crystal	space group	functional	d(log moment)/d(log volume)	bulk modulus −V(∂P/∂V) [GPa]
Sr4Fe3O10	I4/mmm, No. 139	r2SCAN+U	0.22	145